DFT results

Task: estimate the PET-OMat-S (machine-learned potential) result for HgMnSeTe (P3m1) (remark: not the ground state).
Answer: bulk modulus 39 GPa

Q: What does DFT-PBEsol give for Al6As5Sb (P3m1)?
A: The bulk modulus is 68 GPa.